DFT results

compound	space group	system	lab value	theory	remark	result
titanium oxide TiO2	Pnma	point defect v_O^0 (3-fold site), calculated in a cell of 24 atoms	undoped TiO2 (phase not stated): band gap = 3.0 eV (298 K)	optB88-vdW	-	computed widest gap in the density of states around EF 2.545 eV; computed occupied-unoccupied gap 0.211 eV
Sb2STe2	R3m	point defect Se_S, 1 of 7 replaced	-	DFT-LDA	-	computed widest gap in the density of states around EF 0.528 eV; computed occupied-unoccupied gap 0.528 eV
K2Pb2PSb	P3m1	-	-	revTPSS	-	computed widest gap in the density of states around EF 0.324 eV; computed occupied-unoccupied gap 0.324 eV
barium lanthanum tantalum oxide Ba2LaTaO6	R-3	-	-	DFT-LDA	-	computed widest gap in the density of states around EF 3.642 eV; computed occupied-unoccupied gap 3.642 eV
HfZr2TiO8	I-4	-	-	HSE06 hybrid DFT	-	computed widest gap in the density of states around EF 5.099 eV; computed occupied-unoccupied gap 5.099 eV
lanthanum aluminum oxide LaAlO3	Cmcm	point defect v_Al^0 (site 2 of 2), calculated in a cell of 30 atoms	undoped LaAlO3 (amorphous): band gap = 5.6 eV	DFT (PBEsol)	-	computed widest gap in the density of states around EF 3.986 eV; computed occupied-unoccupied gap 0.147 eV
sodium vanadium oxide Na3VO4	I-42m	point defect Va_O^0, calculated in a cell of 32 atoms	-	DFT (PBEsol)	-	computed widest gap in the density of states around EF 2.229 eV; computed occupied-unoccupied gap 1.617 eV
rubidium copper oxide Rb3CuO2	P21/c	-	-	DFT (PBEsol)	-	computed widest gap in the density of states around EF 1.503 eV; computed occupied-unoccupied gap 1.503 eV
high-temperature tetragonal NbPO5	-	-	-	HSE06 hybrid DFT	-	computed widest gap in the density of states around EF 4.912 eV; computed occupied-unoccupied gap 4.912 eV
Ga4TeSeS2	P3m1	point defect v_Se^0, calculated in a cell of 32 atoms	-	r²SCAN0	-	computed widest gap in the density of states around EF 1.074 eV; computed occupied-unoccupied gap 1.074 eV
lead tin sulfide Pb6SnS7	R-3m	-	-	DFT (PBEsol)	-	computed widest gap in the density of states around EF 0.272 eV; computed occupied-unoccupied gap 0.272 eV
Ge3Si	Cm	neutral Si-on-Ge antisite (site 8 of 9), 36-atom cell	-	HSE06@PBE	-	computed widest gap in the density of states around EF 0.892 eV; computed occupied-unoccupied gap 0.892 eV
SnSi4C5	P3m1	point defect v_Si^0 (site 2 of 4), calculated in a cell of 30 atoms	-	r2SCAN meta-GGA	doubtful: the moment doesn't fit the electron count, so bands are partly filled on this k-mesh	computed widest gap in the density of states around EF 0.358 eV; computed occupied-unoccupied gap 0.000 eV
yttrium aluminum nitride YAl7N8	Cmmm	-	-	DFT (PBEsol)	-	computed widest gap in the density of states around EF 3.115 eV; computed occupied-unoccupied gap 3.115 eV
GeCS4	I-4	point defect In_Ge, 1 of 5 replaced	-	DFT (PBEsol)	-	computed widest gap in the density of states around EF 1.667 eV; computed occupied-unoccupied gap 0.000 eV
lutetium yttrium aluminum oxide LuYAl2O6	Imm2	point defect Zr_Lu, 1 of 4 replaced	-	HSE06@PBE	-	computed widest gap in the density of states around EF 4.824 eV; computed occupied-unoccupied gap 1.441 eV; cell spin magnetic moment 1 μB; maximum local spin moment 0.556 μB